- bare wurtzite ZnO(10-10), reaction Hf(NEtMe)4 → Hf(NEtMe)3* + NEtMe* (dissociative adsorption), 1.34 nm² cell: r²SCAN+rVV10 (remark: not checked against measurements) energy of adsorption before reaction, with negative values for bound states -3.93 eV, E(product, best site found) − E(separated reactants) -4.38 eV
- Ir_6 cluster on the clean IrO2(110) surface, lowest form found, unreacted with the surface: RPBE (remark: the same calculation in r2SCAN+rVV10 missed its lab check; may include a change of the surface itself; the thin slab distorts) island binding energy per atom with respect to well-separated adatoms (> 0 if bound) 1.64 eV, dissociation energy for loss of one atom as an isolated adatom 1.30 eV, formation energy per atom with respect to bulk metal 1.44 eV, per-atom atomisation energy of the adsorbed cluster into gas-phase atoms, leaving the clean slab 5.09 eV, energy cost of dividing into two surface-bound clusters with 4 and 2 atoms 1.98 eV, energy cost of dividing into two surface-bound clusters with 3 and 3 atoms 2.96 eV
- Ir(CH2CHCH2)(CO)3* ⟶ Ir(CH2CHCH)(CO)3* + H* at the Si-terminated (011) facet of IrSi (lattice constants b < a < c): harmonic transition-state theory on r²SCAN+rVV10//rev-vdW-DF2 (remark: the same calculation in rev-vdW-DF2 missed its lab check on barriers) log10 k_f(200 °C) in s⁻¹ -4.2, log10 k_f(300 °C) in s⁻¹ -1.1, log10 k_f(400 °C) in s⁻¹ 1.2, log10 of the backward rate constant in site⁻¹ s⁻¹ at 300 °C and unit coverages 0.6, log10 of the reactive sticking coefficient at 300 °C 0.0
- bcc-W(110)/NiAl(110) (CsCl structure) heterointerface, listed from the bottom up, matched at 6:4 surface cells, strained by up to 2.2%, each crystal's close-packed rows turned from the last one's by 16°: r²SCAN (remark: an idealized interface) interlayer spacing between the lower W and the upper NiAl 2.28 Å, minimum W-Al interatomic distance, lower W to upper NiAl 2.69 Å, minimum W-Ni interatomic distance, lower W to upper NiAl 2.58 Å